Computed values

At the r2SCAN level, O vacancy in the vicinity of the a-Al2O3/a-ZrO2 interface (within a-ZrO2, 2.0 Å beyond interface 1, first shell of 3 Zr) (remark: one site in one model; a metastable level in HSE06; the glass itself may hold the carrier; the defect moves or rebonds away from this site; a nearby site is lower; a lower state of another sort isn't counted; not converged with the cell's size; a lower structure may be missing; the same calculation in HSE06 missed its lab check) shows an ε(+2/+1) − E_VBM, a-ZrO2 of 3.51 eV.